Calculated properties

- cobalt nickel arsenide (CoNiAs2) (Pmma): PET-OMat-S (machine-learned potential) shear modulus (Hill average) 56.01 GPa, Young's modulus (Hill average) 148.5 GPa, Poisson's ratio (Hill average) 0.326, longitudinal speed of sound in a polycrystal 5.242 km/s, transverse speed of sound in a polycrystal 2.663 km/s, elastic Debye temperature 368.1 K
- WMoGe2Si2 (Cmmm): PET-OMAD-S (machine-learned potential) shear modulus (Hill average) 147.9 GPa, Young's modulus (Hill average) 354.1 GPa